| Formula | Symmetry | Case | Method | Remark | Result |
|---|---|---|---|---|---|
| amorphous InGaZnO4 (cooled at 3 K/ps) | - | O atom (bonded to 1 In, 1 Ga and 2 Zn at 1.89 to 2.17 Å), defect-free, quenched sample 5 | LAK on r2SCAN geometries | such values missed their lab check; a learned potential made the glass | ¹⁷O C_Q -2.52 MHz |
| the gas-phase protolysis Ir(EtCp)(cod) + HCOOH → Ir(HCOO)(cod) + EtCpH | - | EtCpH: 1-ethylcyclopentadiene, cod: 1,5-cyclooctadiene | transition-state theory with Eckart tunneling on ωB97M-V//ωB97X-D3(BJ) | this method missed its lab check on rates | log₁₀ of the rate coefficient in cm³ molecule⁻¹ s⁻¹ at 100 °C in the high-pressure limit -30.8; log₁₀ of the rate coefficient in cm³ molecule⁻¹ s⁻¹ at 200 °C in the high-pressure limit -27.6; log₁₀ of the rate coefficient in cm³ molecule⁻¹ s⁻¹ at 300 °C in the high-pressure limit -25.4; log₁₀ of the rate coefficient in cm³ molecule⁻¹ s⁻¹ at 400 °C in the high-pressure limit -23.9 |
| β-silicon nitride | - | B at the Si position (B$_{\mathrm{Si}}$), charge 0, Cs symmetry, local vibrational mode: the highest of 2, in a phonon gap | r2SCAN | - | fraction of the mode's kinetic energy localized on the defect's B atom 0.19; fractional contribution to the mode's kinetic energy from the larger contributor of 2 nitrogen atoms 1.59 Å from the defect's boron 0.17; fraction of the mode's kinetic energy on one N atom 1.58 Å from the defect B atom 0.17; proportion of the vibrational mode's kinetic energy carried by an N neighbour 1.59 Å away from the B of the defect (lesser share of 2 such neighbours) 0.15; fraction of the mode's kinetic energy on one N atom 1.72 Å from the defect B atom 0.03 |
| an isolated pair of neutral B and Xe atoms | - | lowest electronic state found, relative to the separate atoms | scalar-relativistic Hartree-Fock | not checked against measurements | interaction potential at an internuclear distance of 2.8 Å 0.390 eV; interaction potential at an internuclear distance of 3 Å 0.234 eV |
| gas-phase ion-pair formation e⁻ + GeMeBr2 → GeBr2⁻ + CH3⁺ + e⁻ | - | - | B2GP-PLYP-D3(BJ)//ωB97X-D3(BJ) | not checked against measurements | thermodynamic threshold energy at 0 K 9.47 eV |
| MgCl$_2$(10$\bar{1}$4) slab | - | reaction Mg(THF)2* + 2 Cl* → Mg vacancy + MgCl2(THF)2(g) at a top Mg atom (originally bonded to 5 Cl), simulation cell with a 1.56 nm² cross-section parallel to the surface | HSE06-D3(BJ)//r2SCAN+rVV10 | not checked against measurements; a state may be metastable | etch product desorption energy 2.56 eV |
| α-cristobalite SiO2(101) with 4.9 single silanols per nm² | - | reaction O-HfI3* + H2O → O-HfI2(OH)* + HI (co-reactant's ligand exchange; following O-H* + HfI4 → O-HfI3* + HI; the grafted Hf is bonded to one O and one OH of the surface), 1.63 nm² cell | r2SCAN+rVV10 | this method missed its lab check on barriers | barrier height referenced to the adsorbed state 1.06 eV; transition-state energy relative to the separated reactants -0.10 eV; barrier for the back reaction out of an intermediate 0.34 eV; overall barrier height, largest energy difference between any state and a later, higher one, counting desorption 1.22 eV |
| reaction chain-C6* → 2 CCC* on Al-terminated γ-TiAl(110) | - | chain-C6: a chain of bare carbon atoms | harmonic transition-state theory on r2SCAN+rVV10//rev-vdW-DF2 | the same calculation in rev-vdW-DF2 missed its lab check on barriers; the slab's lower magnetic state isn't used | log10(k$_f$/s⁻¹) at 200 °C -1.3; log10(k$_f$/s⁻¹) at 300 °C 1.4; log10(k$_f$/s⁻¹) at 400 °C 3.2; log10 of the site-normalized backward rate constant in s⁻¹ at unit coverages, 300 °C -5.4 |
| Cl/Si(100)-(2×1) (1 ML, one Cl per dimer atom) | - | C atom (in CH3; bonded to 3 H, and to Si of the surface) of reacted GaMe3 (split into C2H6ClGa (with Cl from the slab, with no bond to the surface) and CH3 (on Si)), areal coverage of 0.85 per square nanometer | PBEsol ΔSCF on r2SCAN+rVV10 geometries | its lab check passed, but had no case like this; other products may be lower | E$_B$(C 1s) (adsorbate-free surface E$_{vac}$ = 0, calibrated to one experimental line) 289.28 eV |
| HfCl$_4$ on unpassivated GaSb(110) | - | 0.63 intact molecules per nm² | r2SCAN+rVV10 | this method missed its lab check | E$_{ad}$ (negative values indicate attraction to the surface) -0.99 eV |
| SiH$_3$(NiPr$_2$) adsorbed on a bare TiSi$_2$ (C54) (001) slab | - | 0.64 intact molecules per nm² | optB88-vdW | not checked against measurements; the thin slab distorts; the surface is metastable, as it has a lower form; a bond of the surface opens | E$_{ad}$ (negative values indicate attraction to the surface) -1.58 eV |
| the Σ9 (552)/(-1-12)[1-10] asymmetric tilt grain boundary in fcc Ir | - | - | PBEsol + Landauer transport | the same calculation in r2SCAN missed its lab check | RA 0.588 fΩ m²; electron reflection coefficient R (mean), (552) side incidence 53.9 %; electron reflection coefficient R (mean), ($\bar{1}$$\bar{1}$2) side incidence 54.3 %; G/A (Landauer) 0.9199 ×10¹⁵ S/m² |
| gas-phase ion-pair formation e⁻ + Ga(MeCp)Me → Ga(MeCp)⁺ + CH3⁻ + e⁻ | - | - | PBE0-D3(BJ)//ωB97X-D3(BJ) | not checked against measurements | thermodynamic threshold energy at 0 K 8.20 eV |
| polar orthorhombic Hf$_{0.5}$Zr$_{0.5}$O$_2$ whose cation sites are 6.25% Y and 6.25% Ga, with 3.12% of the O sites vacant to compensate | - | fully relaxed, single Hf$_{14}$Zr$_{14}$Y$_2$Ga$_2$O$_{62}$ SQS | r2SCAN+rVV10 | - | effective coordination of Y atoms 6.6; mean bond length at Y sites 2.271 Å; effective coordination of Hf atoms 6.6; mean bond length at Hf sites 2.125 Å; effective coordination of Zr atoms 6.5; mean bond length at Zr sites 2.136 Å |
| hydroxylated ZrO$_2$($\bar{1}$11) in the monoclinic phase, with 4.5 bridging OH/nm² | - | reaction [C6H6N]* + Ru(tmm)(CO)3 → [C6H6N]Ru(tmm)(CO)2* + CO (Ru(tmm)(CO)3 = tricarbonyl(trimethylenemethane)ruthenium) at a full inhibitor layer of aniline (bound by aniline + OH* → C6H6N* + H2O; 2.3 per nm²), less one molecule per cell,, cell footprint 1.33 nm² | r2SCAN+rVV10 | an unconfirmed saddle | Bader atomic charge of the N atom taking part in the reaction, at the transition state -1.28 e; Bader atomic charge of the Ru atom taking part in the reaction, at the transition state 0.84 e; Bader atomic charge of the C atom taking part in the reaction, at the transition state 1.05 e |
| Ni adatom on a free-standing 1H-MoSe$_2$ monolayer with a V_Se2 column vacancy (top and bottom Se of the same column missing) | - | - | HSE06+rVV10 on r2SCAN+rVV10 geometries | the same calculation in r2SCAN+rVV10 missed its lab check; the top is a crossing of two electronic states | energy at the penetration transition state, referenced to the free atom -1.62 eV; saddle-point energy for permeation through the sheet, relative to an adatom on the pristine sheet 0.35 eV |
| wurtzite GaN | P63mc | interstitial Fe | r2SCAN with HSE06 band edges | a lower state may be missing; such peaks were too low in GaN | vertical emission energy for radiative hole capture by the +1 state 1.09 eV |
| Cu on S's site in free-standing monolayer 2H-MoS2 | - | - | rev-vdW-DF2 | a lower bound, as the guest's own compounds aren't counted; not checked against measurements | formation energy of the neutral defect under Mo-rich conditions, with μ_Cu referenced to fcc Cu 2.22 eV; formation energy of the neutral defect under S-rich conditions, with μ_Cu referenced to fcc Cu 3.56 eV |
| an isolated pair of neutral V and Pd atoms | - | lowest electronic state found, relative to the separate atoms | scalar-relativistic ωB97M-V | not checked against measurements | interaction potential at an internuclear distance of 2 Å -1.049 eV |
| added Ru atom in a-AlN | - | charge state +1, averaged over cells | HSE06 on r2SCAN geometries | not checked against measurements; a learned potential made the glass | overall barrier to travel 10 Å from the most stable position 3.15 eV |
| organosilicate glass (SiCOH) with 25% of its bridges as Si-CH$_2$-Si (Si$_{32}$C$_{16}$O$_{48}$H$_{32}$ model) | - | reaction Si-O + HCl → Si-Cl + H-O of one molecule with one Si-O bond, scission of one 1.63 Å bond chosen for its low-lying transition state, with 3 O and 1 C around the attacked silicon and 2 Si subtending 130° at the leaving oxygen | rev-vdW-DF2 on r2SCAN+rVV10 geometries | the same calculation in r2SCAN+rVV10 missed its lab check on reaction energies; the glass is a bond-switching model; the attacked bond doesn't fully break | overall reaction energy from the free gas molecule and guest-free glass to the product (negative if downhill) 0.47 eV |
| gas-phase reaction AuCl(PMe3) → AuCl + PMe3 | - | - | a collision-limit estimate on PBE0-D3(BJ) | not checked against measurements | upper limit of log10 k∞ (k∞ in s⁻¹) at 200 °C -15.0; upper limit of log10 k∞ (k∞ in s⁻¹) at 300 °C -9.3; upper limit of log10 k∞ (k∞ in s⁻¹) at 400 °C -5.2 |
| a free-standing (-111) film of 3 cation layers cut from monoclinic (P21/c) HfO2 | - | with 4 H2O taken up on each face per 44 Å² cell | HSE06 on r2SCAN+rVV10 geometries | the same calculation in r2SCAN+rVV10 missed its lab check | γ$_{surf}$ (mean of both faces, relative to the crystal and free H2O at 0 K) -0.31 J/m^2; adsorption energy per H$_2$O relative to the bare film (negative if favorable) -0.977 eV |
| [Co(NH$_3$)$_5$(OH)]2+ (solvent: water) | - | singlet state, octahedral geometry | B3LYP-D4/C-PCM with no outer waters | - | largest harmonic vibrational wave number ν̃ 3798 cm⁻¹ |
| wurtzite AlN with Mg on 6.25% of the cation sites and W on 2.08% of the cation sites | - | stress-free, one quasi-random Al44Mg3WN48 cell, single domain | HSE06 | not checked against measurements | e33 piezoelectric coefficient 1.66 C/m²; e31 piezoelectric coefficient -0.61 C/m²; e15 piezoelectric coefficient -0.30 C/m²; effective piezoelectric stress coefficient e$_{31}$,f of a clamped film -1.15 C/m² |
| V$_3$B$_4$ | Immm, No. 71 | - | PBEsol + Boltzmann transport | the same calculation in r2SCAN missed its lab check | phonon-limited electrical resistivity along a at 295 K 7.77 μΩ-cm; ρ$_b$(295 K), phonon-limited 9.93 μΩ-cm; phonon-limited electrical resistivity along c at 295 K 9.54 μΩ-cm; ρ$_{ph}$,avg at 295 K (average over directions) 8.97 μΩ-cm |
| the reaction Ru(CH2CHCH2)2(cod)* → Ru(CH2CHCH2)2* + cod* on Ru(0001) | - | cod: 1,5-cyclooctadiene | harmonic transition-state theory on rev-vdW-DF2 | this method missed its lab check on barriers; it probably has a faster way to split; only an estimate, as no saddle converged | log10(k$_f$/s⁻¹) at 200 °C -1.1; log10(k$_f$/s⁻¹) at 300 °C 1.6; log10(k$_f$/s⁻¹) at 400 °C 3.6; log10 of the site-normalized backward rate constant in s⁻¹ at unit coverages, 300 °C -23.0; log10 of the reaction probability per incident gas molecule at 300 °C -2.6 |
| gas-phase dissociative ionization e⁻ + AlBr3(PMe3) → AlBr2(PMe3) + Br⁺ + 2 e⁻ | - | - | PBE0-D3(BJ)//ωB97X-D3(BJ) | not checked against measurements | thermodynamic threshold energy at 0 K 16.19 eV |
| amorphous In-Ga-O with In:Ga = 1:2 | - | O vacancy (charge +1; the missing O was bonded to 1 In and 2 Ga; nearest metals In at 1.9 Å, Ga at 1.9 Å, Ga at 2.3 Å, Ga at 3.1 Å and Ga at 3.7 Å) | LAK on r2SCAN geometries | not checked against measurements; a learned potential made the glass; this form is never the stable one in HSE06 | standard deviation σ of the entire In, Ga and H hyperfine pattern in ESR 217.8 mT; RMS field spread σ$_B$ of the whole In, Ga and H EPR hyperfine pattern about its center of gravity (largest single-nucleus contribution excluded) 37.9 mT; spin participation number divided by the number of atoms in the cell (N ≈ 180) 0.051 |
| gas-phase reaction ZnMe(NEt2) → ZnMe(NHEt) + C2H4 | - | - | PBE0-D3(BJ) | - | absolute value of the TS imaginary frequency 1034 cm⁻¹; d$_{TS}$(C-H), breaking bond 1.700 Å; d$_{TS}$(N-C), breaking bond 1.545 Å; forming N-H bond length in the transition state 1.151 Å |
| polar orthorhombic (Pca21) ZrO2 with Mn on 6.25% of the cation sites and compensating vacancies on 3.12% of the O sites | - | stress-free, one quasi-random Zr30Mn2O62 cell | HSE06 | not checked against measurements | a lattice parameter 5.260 Å; lattice constant b 5.054 Å; c-axis length 5.110 Å |
| gas-phase dissociative electron attachment e⁻ + ZnMe(Me-amd) → ZnMe⁻ + Me-amd | - | Me-amd: N,N'-dimethylacetamidinato | ωB97M-V//ωB97X-D3(BJ) | not checked against measurements | thermodynamic threshold energy at 0 K 2.85 eV |